Calculated properties

PBEsol run on CoNi₂Si₄V₂ in P3m1, No. 156 finished: E_f = -0.3 eV atom⁻¹